Computed values

compound, space group, system, functional, remark, electron affinity [eV], expt.
In2NP, -, "thin (100)-oriented layer, roughly 8 angstroms thick, using the ordered phase's crystallographic axes, outermost phosphorus atoms replaced by arsenic", LDA, -, 4.6, -
CsCl-type CsI, Pm-3m, "(110) surface, 16.5 Å film", r2SCAN, -, 1.1, CsI (Pm-3m): electron affinity 0.1 eV
Ca2F3Cl, R3m, "(11-20) surface, 5.9 Å film", PBE, -, 1.6, -
Sn3ZnO4, Pmm2, "sheet, 2 layers", r2SCAN+D3(BJ), doubtful, 2.7, -
Al6P3As2Sb, C2, "(100)-oriented surface, 18.0 Å thin film", PBEsol, -, 4.6, -
ordered AlP0.2As0.8, R3m, "(11-20)-oriented surface, 4.0 Å thin film", MS2, -, 3.6, -
ordered Hg0.5Zn0.5S0.5Se0.5, R3m, "(11-20)-oriented surface, 6.1 Å thin film", HSE06@PBE, -, 4.1, -
SnPtS2Se2, -, sheet, PBEsol, -, 4.7, -